{"compound": "monoclinic Nb₂WMo₂ (001)", "space_group": "C2/m", "system": "film 8.2 angstroms in thickness", "method": "LDA", "density of states within about 0.2 eV of the Fermi energy [states/eV per atom]": 1.006}
{"compound": "SrPd2BiP", "space_group": "I4mm", "system": "(110) surface, 4.4 Å film", "method": "PBEsol", "density of states within about 0.2 eV of the Fermi energy [states/eV per atom]": 0.526}
{"compound": "hexagonal TaW₂N₃ (112̄0)", "space_group": "P6̄m2", "system": "film 8.7 angstroms in thickness", "method": "PBE", "density of states within about 0.2 eV of the Fermi energy [states/eV per atom]": 0.516}
{"compound": "PtCu2", "space_group": "P-3m1", "system": "(11-20) surface, 6.7 Å film", "method": "PBE", "density of states within about 0.2 eV of the Fermi energy [states/eV per atom]": 0.623}
{"compound": "cubic LaH₂ (110)", "system": "film 9.9 angstroms in thickness", "method": "r2SCAN+D4", "density of states within about 0.2 eV of the Fermi energy [states/eV per atom]": 0.292}
{"compound": "Ta3CN2", "space_group": "Ama2", "system": "(010) surface, 9.1 Å film", "method": "PBEsol", "density of states within about 0.2 eV of the Fermi energy [states/eV per atom]": 0.492}
{"compound": "Y₂C electride (112̄0)", "space_group": "R3̄m", "system": "film 5.3 angstroms in thickness", "method": "PBEsol", "density of states within about 0.2 eV of the Fermi energy [states/eV per atom]": 1.173}
{"compound": "cubic PtInGa (110)", "space_group": "F4̄3m", "system": "film 4.4 angstroms in thickness", "method": "PBE", "remark": "doubtful", "density of states within about 0.2 eV of the Fermi energy [states/eV per atom]": 0.555}
{"compound": "orthorhombic Ca₂PdCd (010)", "space_group": "Amm2", "system": "film 6.2 angstroms in thickness", "method": "revPBE", "density of states within about 0.2 eV of the Fermi energy [states/eV per atom]": 0.490}
{"compound": "cubic IrSn₂", "space_group": "Fm3̄m", "method": "LDA", "density of states within about 0.2 eV of the Fermi energy [states/eV per atom]": 0.452, "average Fermi velocity [10⁵ m/s]": 7.332}
{"compound": "tetragonal TiSb₂ (101)", "space_group": "I4/mcm", "system": "film 10.8 angstroms in thickness", "method": "r2SCAN+SOC", "density of states within about 0.2 eV of the Fermi energy [states/eV per atom]": 0.529}
{"compound": "L11 PtPd", "space_group": "R3̄m", "method": "PBE", "density of states within about 0.2 eV of the Fermi energy [states/eV per atom]": 1.946, "average Fermi velocity [10⁵ m/s]": 3.305}
{"compound": "orthorhombic PdNiSi₂ (010)", "space_group": "Pmn2₁", "system": "film 10.7 angstroms in thickness", "method": "WC", "density of states within about 0.2 eV of the Fermi energy [states/eV per atom]": 0.323}
{"compound": "tetragonal PdNi₂ (101)", "space_group": "I4/mmm", "system": "film 10.3 angstroms in thickness", "method": "PBE", "density of states within about 0.2 eV of the Fermi energy [states/eV per atom]": 1.699, "spin polarisation in the vicinity of the Fermi level [%]": -77.47, "largest atomic spin magnetic moment [Bohr magnetons]": 0.827}
{"compound": "tetragonal CuO", "space_group": "P4₂/mmc", "method": "r2SCAN", "density of states within about 0.2 eV of the Fermi energy [states/eV per atom]": 0.554, "average Fermi velocity [10⁵ m/s]": 2.951}
{"compound": "hexagonal LaPd₂In (101̄0)", "space_group": "P6₃/mmc", "system": "film 12.0 angstroms in thickness", "method": "r2SCAN", "density of states within about 0.2 eV of the Fermi energy [states/eV per atom]": 0.594}
{"compound": "orthorhombic MnCoPdNi (110)", "space_group": "Pmm2", "system": "film 6.3 angstroms in thickness", "method": "BLYP", "density of states within about 0.2 eV of the Fermi energy [states/eV per atom]": 0.894, "spin polarisation in the vicinity of the Fermi level [%]": -65.85, "largest atomic spin magnetic moment [Bohr magnetons]": 3.762}
{"compound": "face-centered cubic Au (111)", "system": "film 21.6 angstroms in thickness", "method": "PBE", "density of states within about 0.2 eV of the Fermi energy [states/eV per atom]": 0.306}
{"compound": "tetragonal Zr₂Fe (101)", "space_group": "I4/mcm", "system": "film 4.2 angstroms in thickness", "method": "WC", "density of states within about 0.2 eV of the Fermi energy [states/eV per atom]": 1.249}
{"compound": "trigonal ordered Ta₀.₅Nb₁.₅Mo", "space_group": "P3̄m1", "method": "PBE", "density of states within about 0.2 eV of the Fermi energy [states/eV per atom]": 0.811}
{"compound": "rhombohedral ordered NiS₀.₅Te₀.₅", "space_group": "R3m", "system": "two-dimensional (2D) nanosheet, number of layers: 1", "method": "LDA", "density of states within about 0.2 eV of the Fermi energy [states/eV per atom]": 0.631}
{"compound": "marcasite-type NiAs₂ (100)", "system": "film 4.7 angstroms in thickness", "method": "r2SCAN", "density of states within about 0.2 eV of the Fermi energy [states/eV per atom]": 0.574}
{"compound": "Ni₃Fe", "system": "thin film exposing the (111) face, with a thickness of about 8 Å", "method": "PBE", "density of states within about 0.2 eV of the Fermi energy [states/eV per atom]": 0.857, "largest atomic spin magnetic moment [Bohr magnetons]": 2.958}
{"compound": "W2C", "space_group": "Pbcn", "system": "(001) surface, 5.2 Å film", "method": "PBE", "remark": "doubtful", "density of states within about 0.2 eV of the Fermi energy [states/eV per atom]": 0.375}